Computed values

compound  symmetry  observed  functional  result
Cd4SeS3  I-42m  -  r2SCAN+rVV10  density ρ 5.02 g/cm^3; energy above the lowest-energy combination of other phases 5 meV per atom; cohesive energy per atom 2.92 eV atom⁻¹
BeCs4Sn2Te8Zn  Cc, #9  -  r2SCAN meta-GGA  density ρ 4.69 g/cm^3; energy above the lowest-energy combination of other phases 2 meV per atom; cohesive energy per atom 2.84 eV atom⁻¹
Sb2Se  P-3m1, #164  -  r2SCAN+rVV10  density ρ 6.15 g/cm^3; energy above the lowest-energy combination of other phases 20 meV per atom; cohesive energy per atom 2.90 eV atom⁻¹; DOS at EF 0.04 per eV per atom
GePtSe  P2_13, #198  GePtSe (Pca21): density 10.57 g/cm³ (X-ray density)  r2SCAN+rVV10  density ρ 10.46 g/cm^3; energy above the lowest-energy combination of other phases 21 meV per atom; cohesive energy per atom 4.90 eV atom⁻¹